Q: What does ωB97M-V//ωB97X-D3(BJ) give for gaseous GeHBr (name: bromogermylene)?
A: The ΔE_relax (cation, neutral geometry → cation geometry) is -0.25 eV and the energy of the relaxed anion relative to the anion at the neutral geometry is -0.17 eV.

Task: estimate the r2SCAN-D4//ωB97X-D3(BJ) result for the gas-phase dissociation Zn(OH)(dmap) → Zn(OH) + dmap (dmap: 1-dimethylamino-2-propoxo) (remark: not checked against measurements).
Answer: 0 K bond dissociation energy 3.89 eV

Task: estimate the CCSD(T)//ωB97X-D3(BJ) result for the GeCl(OH)⁺ + OH + 2e⁻ channel in electron ionization of gas-phase GeCl(OH)2 (remark: not checked against measurements).
Answer: thermodynamic threshold energy at 0 K 12.14 eV

Task: estimate the r2SCAN+rVV10 on rescaled rev-vdW-DF2 geometries result for F absorbed interstitially just under the (111) surface of Al (2.0 F nm⁻², minimum-energy subsurface site no deeper than 2.15 Å) (remark: the same calculation in rev-vdW-DF2 missed its lab check on pure metals).
Answer: formation energy of absorbed fluorine from HF(g) with ½ H2(g) as byproduct (negative means exothermic) 0.24 eV

Q: What does RPBE on rescaled r2SCAN geometries give for the V_Ir–H complex in intermetallic IrAl [Pm-3m] (hydrogen with 1 Ir and 4 Al in its coordination shell) (remark: not checked against measurements; the real crystal is probably full of vacancies, unlike this ideal one)?
A: The interstitial H–vacancy binding energy without zero-point correction (positive = attractive) is 0.82 eV and the H–vacancy binding energy (relative to interstitial H, positive for attraction, with r2SCAN ZPE correction) is 0.80 eV.

Task: estimate the DFT (LDA) result for wurtzite-type ZnO with beryllium substituted on 33.3% of the cation sites (zero external stress, random alloy modelled by one Zn32Be16O48 SQS) (remark: the same calculation in r2SCAN+rVV10 missed its lab check).
Answer: high-frequency dielectric constant perpendicular to the c axis 4.05 and out-of-plane optical dielectric constant (parallel to c) 4.14

Q: What does rev-vdW-DF2 give for the band of the bend of OH bonded to two Al (mixed with the bend of OH bonded to two Al and Hf; the 2nd highest in wavenumber of 3 such; one mode per cell) at the reacting site after the step O-H* + Hf(OMe)4 → O-Hf(OMe)3* + MeOH on surface-hydroxylated α-Al2O3(0001) with bridge-bonded OH at an areal density of 15.3 nm⁻² (1.4 nm² surface cell) (remark: such values missed their lab check in r2SCAN+rVV10; the product may have lower forms)?
A: The harmonic vibrational frequency is 1045 cm-1.

Task: estimate the r2SCAN ΔSCF on r2SCAN+rVV10 geometries result for a surface N atom (bonded to 2 Si, and to Hf of the adsorbate; 0.3 Å below the adsorbate-free surface's top heavy atom; one of 3 alike) beside intact adsorbed HfCl4 on bare (0001) β-Si3N4 (adsorbed at a surface density of 0.67 × 10¹⁴ per cm²) (remark: its lab check passed, but had no case like this; the surface is metastable, as it has a lower form; partly dissociated, with a bond stretched by over 18%).
Answer: N 1s core-level binding energy (CLBE, from the surface's pre-adsorption vacuum level, aligned to one measured peak) 402.35 eV, binding energy offset of the nitrogen 1s photoemission peak from the substrate's own peak -0.29 eV, N 1s initial-state shift vs. the substrate line -0.04 eV and N 1s final-state shift vs. the substrate line -0.25 eV

Q: What does scalar-relativistic ωB97M-V give for an isolated neutral Se–In atom pair (lowest electronic state found, relative to the separated-atom limit) (remark: not checked against measurements)?
A: The interaction energy at a separation of 1.4 Å is 30.89 eV, the interaction energy at a separation of 1.5 Å is 19.32 eV, the interaction energy at a separation of 1.6 Å is 11.51 eV, the interaction energy at a separation of 1.8 Å is 2.688 eV, the interaction energy at a separation of 2 Å is -1.124 eV and the interaction energy at a separation of 2.2 Å is -2.516 eV.

Task: estimate the TASK on r2SCAN+rVV10 geometries result for a shorted capacitor of polar (Pca21) Hf0.5Zr0.5O2 (001) between IrAl(110) electrodes (8 cation planes thick, ordered alloy, CsCl-type IrAl strained to fit the film, abrupt single-domain model, polarization counted from cubic fluorite) (remark: the same calculation in r2SCAN+rVV10 missed its lab check; includes any change in the interface's bonding).
Answer: change in the interfacial barrier E_C − E_F on ferroelectric switching (P away from minus toward the electrode) 0.00 eV

Task: estimate the G₀W₀@r2SCAN + r2SCAN relaxation energies result for Si on Al's site in alpha-AlF3 [R-3c] (remark: the host's gap may be too narrow; not converged with the cell's size; not checked against measurements).
Answer: E(+1/-1) - E_VBM 10.91 eV

Task: estimate the r2SCAN+rVV10//rev-vdW-DF2 result for the reaction 3 Ni(CH2CHCH2)Cp(g) + 1/2 [AlCl3]2(g) + 9/10 H2(g) → Ni3Al(s) + 24/5 CpH(g) + 3 HCl(g) (remark: this method missed its lab check, putting depositions too far uphill).
Answer: electronic reaction energy ΔE_r 1.90 eV, reaction free energy at 200 °C with each gas at 1 bar -0.56 eV, reaction free energy at 300 °C with each gas at 1 bar -1.03 eV and reaction free energy at 400 °C with each gas at 1 bar -1.48 eV

Task: estimate the RPBE//rev-vdW-DF2 result for COOH on the (0001) surface of ruthenium precovered with 9.8 CO species per nm² (supercell area of 1.02 nm²) (remark: the same calculation in rev-vdW-DF2 missed its lab check on clean surfaces).
Answer: ΔE_form with H2O, CH4 and H2 gases as the energy reference 2.64 eV and adsorption energy penalty vs. the clean surface (positive = weaker binding) 0.76 eV

Q: What does HISS give for substitutional Mg in diamond cubic Si (overall spin moment 1 μB when the defect charge is -1, 0 μB when it is -2) (remark: such values missed their lab check)?
A: The vertical transition energy for radiative electron capture, initial charge state -1 is 0.23 eV, the E_opt (vertical), electron photoionization to the conduction band from charge -2 is 0.62 eV, the E_em for hole capture at q = -2 (vertical, if radiative) is 0.80 eV and the vertical photoionisation energy for hole release from charge state -1 is 1.18 eV.

Q: What does HISS give for vanadium (V, which isn't a vacancy) on Ga's site in InGaZnO4 [P2/m] (with its cations ordered, net spin 1 μB at charge +1 and 2 μB at charge 0) (remark: the carrier changes its orbital on the way; from an extrapolated curve; such barriers missed their lab check, and real ones can be far lower)?
A: The classical h⁺ capture barrier (CCD curve crossing, q_initial = 0) is 0.27 eV.

Task: estimate the PBE0-D3(BJ)/SMD//B3LYP-D4 result for HF + GeH(OH)2(GeH3) → H2 + GeF(OH)2(GeH3) (in water) (pure water as a continuum only, non-dissociated solutes at 1 mol/L) (remark: checked against only a few measurements; the continuum hydrates HF too weakly).
Answer: ΔG_rxn at 25 °C -48.9 kJ mol⁻¹

Q: What does optB88-vdW//r2SCAN+rVV10 give for the reaction SiMe3(NEt2) → C7H18NSi* + H* (by C-H scission, with the H going to the surface's N; SiMe3(NEt2) = (diethylamino)trimethylsilane) on clean TiN(100) surface (surface cell area 1.16 nm²) (remark: not checked against measurements)?
A: The ΔE, separated reactants → adsorbed products is 0.03 eV.

Q: What does r2SCAN on r2SCAN+rVV10 geometries give for 2H-MoSe2 (space group P63/mmc) with Ta replacing 4.17% of the Mo atoms (6.7×10²⁰ cm⁻³) (bulk layered structure, periodically repeated neutral impurities, r2SCAN+rVV10 lattice of the pure host, spin-orbit coupling not included) (remark: not checked against measurements; the sampled k-points may miss some valleys)?
A: The energy difference between the valence band edge and the Fermi level (E_v − E_F) is 0.242 eV and the CBM position above E_F is 1.213 eV.

Task: estimate the r2SCAN+rVV10//rev-vdW-DF2 result for Co(acac)2 adsorbed on Si-terminated CoSi2(111) (acac: acetylacetonate) (remark: the same calculation in rev-vdW-DF2 missed its lab check; may be bound too weakly, as this method favours another spin).
Answer: adsorbate binding energy (negative = attractive) -2.17 eV and formation energy relative to Co(s), CH4(g), H2O(g) and H2(g) 10.21 eV

Task: estimate the DFT-HSE06 result for a N dopant on an O site in rutile SnO2 [P42/mnm] (charge +1, spin 1, about Cs symmetry, nucleus: Sn with 6 O at 2.05 to 2.11 Å, 4.96 Å from the atom with the most spin, mean of 2 alike) (remark: this charge is never the stable one; the isotropic part lacks core polarization).
Answer: Fermi contact term of the ¹¹⁹Sn hyperfine interaction 15.0 MHz and axial component b of the tin-119 hyperfine tensor (A∥ = A_iso + 2b) -0.82 MHz

Q: What does RPBE give for Si at the Ir/TiN coincidence phase boundary with (111) planes facing each other and Ti-terminated TiN (solute coverage 1 atom per 1.02 nm², 16:13 coincidence cell, 13.9° rotation, TiN strained 0.8% and 0.8%) (remark: not checked against measurements; an idealized interface, with no sites tried inside the TiN)?
A: The impurity segregation energy from substitutional solution in bulk iridium, energetically most favourable site (negative if bound) is -0.08 eV.

Q: What does DFT-r2SCAN give for an O atom (bonded to 2 Ga and 1 Zn; 3.23 Å from the defect) at an O vacancy (charge 0; the missing O was bonded to 1 Ga and 3 Zn; nearest metals Zn at 1.5 Å, Ga at 1.7 Å, Zn at 1.8 Å, Zn at 2.5 Å and Ga at 3.3 Å) in amorphous Ga-Zn-O with Ga:Zn = 1:1 (remark: not checked against measurements; a learned potential made the glass; with the core hole its sign may differ)?
A: The initial-state O 1s core-level binding energy shift relative to the O average in the defect-free film is 0.19 eV and the initial-state O 1s core-level shift (CLS) from the same atom's binding energy in the pristine structure is -0.12 eV.

Task: estimate the DFT-r2SCAN result for heavily antimony-doped germanium (Fd-3m, 3.12% of sites substituted, 1.4×10²¹ cm⁻³) (periodic charge-neutral doping, pristine r2SCAN lattice constants, SOC not included, using the L-valley conduction band edge) (remark: not checked against measurements; the sampled k-points may miss some valleys).
Answer: Fermi energy measured from the bottom of the conduction band in the dopant-free host with as many added electrons and a uniform neutralizing background 0.523 eV

Task: estimate the ωB97M-V/SMD//B3LYP-D4 result for the aqueous cleavage of the Si-O bond of Si(OSi(OH)3)F2-OSi(OH)3 (a cluster model of SiO2) by HF (explicit solvation by 3 further H2O, 1 mol dm⁻³ etchant, by an associative mechanism) (remark: this method missed its lab check).
Answer: electronic energy of the post-reaction complex with respect to the separated reactants -53.6 kJ mol⁻¹

Task: estimate the HISS result for an interstitial O2 molecule in a-InZnO with In:Zn = 2:1 (at a site beside a void where it rests at charge 0 as a triplet O2 molecule, with O bonded to Zn at 2.18 Å, In at 2.62 Å, and O bonded to In at 2.59 Å) (remark: a learned potential made the glass; not checked against measurements, and a related check on crystals missed; one site in one model; includes a lasting rearrangement of the glass).
Answer: correlation energy U including structural relaxation 1.19 eV

Task: estimate the RPBE//rev-vdW-DF2 result for the surface step Ir(CH2CHCHCH2)* + O* → Ir(CH2CHCCH2)* + OH* on the (111) face of iridium (remark: this method puts whole depositions too far uphill).
Answer: reaction energy for separately adsorbed reactants and products 0.80 eV

Q: What does r2SCAN+rVV10 give for Cd-doped orthorhombic Pbcn HfO2 with 3.12% of cation sites doped and charge-compensating O vacancies on 1.56% of O sites (zero external stress, random alloy modelled by one Hf31CdO63 SQS)?
A: The mean net Bader charge of Cd is 1.33 e, the mean net Bader charge of Hf is 2.73 e and the mean net Bader charge of O is -1.37 e.

Q: What does PBE0-D3(BJ)//ωB97X-D3(BJ) give for the gas-phase dissociative ionization e⁻ + SiHEt3 → SiHEt2 + C2H5⁺ + 2 e⁻ (remark: not checked against measurements)?
A: The thermodynamic threshold energy at 0 K is 11.69 eV.

Q: What does HSE06 on r2SCAN+rVV10 geometries give for a free-standing (011) slab of polar orthorhombic (Pca21) HfO2 with 8 cation layers (ε_biaxial = +3%, 1 OH⁻(ads) on P+ and 1 H⁺(ads) on P− per cell of area 39 Å², polar axis ∥ [001]) (remark: not checked against measurements; sensitive to the arrangement of H; the k-mesh can miss a band edge)?
A: The ionization energy at the positive polar face is 7.76 eV, the E_vac − E_VBM at the negative polar surface is 5.76 eV, the EA (positive polar face) is 3.31 eV, the electron affinity χ of the negatively poled surface is 1.32 eV and the calculated E_gap (counting any surface states) is 4.44 eV.

Q: What does scalar-relativistic MP2 give for an isolated pair of neutral Sc and Os atoms (lowest electronic state found, classical scattering by the repulsive part of the potential, by centre-of-mass energy) (remark: not checked against measurements; far from CCSD(T), as second order isn't enough)?
A: The MTCS at 100 eV is 3.92 Å², the MTCS at 300 eV is 2.60 Å² and the MTCS at 1000 eV is 1.49 Å².

Q: What does HSE06-D3(BJ)//r2SCAN+rVV10 with a ωB97M-V cluster correction give for the etch step (*O)3Si(OH) + HF(g) + H2O(g) → (*O)2SiF(OH) + *OH + H2O(g) (HF breaking the Si-O back bond, with H2O as the proton's relay) on amorphous SiO2 surface with 1.4 free OH/nm² (reaction site: Si, initial bonds to O: 1.62, 1.63, 1.65 and 1.66 Å, bond broken: 1.66 Å, cell area: 1.45 nm²) (remark: r2SCAN+rVV10 missed its lab check on barriers; one patch of a glass that a learned potential made; one site of one small amorphous model; the surface is metastable, as it has a lower form)?
A: The transition-state energy relative to the separated reactants is -0.52 eV and the energy barrier for the back reaction from the adsorbed product complex is 2.09 eV.

Task: estimate the ωB97M-V//ωB97X-D3(BJ) result for the encounter complex for gas-phase conversion of MoOCl4 and AlH3 into MoH(O)Cl3 and AlH2Cl by ligand exchange (S = 0) (remark: not checked against measurements).
Answer: enthalpy relative to the separated reactants at 298 K -64.2 kJ mol⁻¹